Calculated properties

initially bare diamond(100), with symmetric dimers (2×1), after adsorbing 4.0 HCl per nm², removal of one surface atom as CCl(g), 1.01 nm² cell / rev-vdW-DF2//r²SCAN+rVV10 (remark: not checked against measurements; an upper bound; its electronic state is in doubt; r2SCAN+rVV10's magnetism here may be an artefact) / energy cost of removal at the easiest site found, with any ligands abstracted from the surface: 8.94 eV
partially Cl-substituted Ge(100)-(2×1) with one OH and one H per dimer and all OH on the same side of the row, 1.6 OH nm⁻² exchanged for Cl, removal of one surface atom as GeCl2(g), 1.28 nm² cell / RPBE//r²SCAN+rVV10 (remark: not checked against measurements; an upper bound) / energy cost of removal at the easiest site found, with any ligands abstracted from the surface: 2.45 eV
initially bare WO₃(001) (monoclinic phase) + 2.8 HCl/nm² adsorbed, removal of one surface atom as WO2Cl2(g), 1.08 nm² cell / rev-vdW-DF2//r²SCAN+rVV10 (remark: not checked against measurements; an upper bound) / energy cost of removal at the easiest site found, with any ligands abstracted from the surface: 3.53 eV
O-precovered W(110) (θ_O = 0.5 ML, 2×1, threefold hollows) after F adsorption to a coverage of 3.5 nm⁻², removal of one surface atom as W(g), 1.13 nm² cell / rev-vdW-DF2//r²SCAN+rVV10 (remark: not checked against measurements; an upper bound) / energy cost of removal at the easiest site found, with any ligands abstracted from the surface: 9.85 eV
Si(111)(2×2) + 1.3 I/nm², adsorbed on the bare adatom–rest-atom surface, removal of one surface atom as SiI2(g), 1.53 nm² cell / r²SCAN+rVV10 (remark: not checked against measurements; a rebuilt layer, which a real surface needn't reach; an upper bound) / energy cost of removal at the easiest site found, with any ligands abstracted from the surface: 4.93 eV
H-adsorbed Ru(101̄0) (θ = 1.1 H/nm², initially adsorbate-free surface), removal of one surface atom as Ru(g), 0.92 nm² cell / rev-vdW-DF2//r²SCAN+rVV10 (remark: not checked against measurements; an upper bound; its electronic state is in doubt; r2SCAN+rVV10's magnetism here may be an artefact) / energy cost of removal at the easiest site found, with any ligands abstracted from the surface: 8.27 eV
initially clean GaAs(110) with 4.4 adsorbed HBr molecules per nm², removal of one surface atom as GaBr3(g), 1.35 nm² cell / RPBE//r²SCAN+rVV10 (remark: not checked against measurements; an upper bound) / energy cost of removal at the easiest site found, with any ligands abstracted from the surface: 1.77 eV